Formula, Space group, Method, Occupation n_4d per Ag atom, Band center ε_4d − E_F of occupied Ag states [eV], Occupation n_4s per Ge atom, Band center ε_4s − E_F of occupied Ge states [eV], Occupation n_4p per Ge atom, Band center ε_4p − E_F of occupied Ge states [eV]
AgCaGe₂, "P2₁/m, monoclinic", DFT (r2SCAN), 9.8, -5.23, 1.5, -8.79, 3.3, -3.03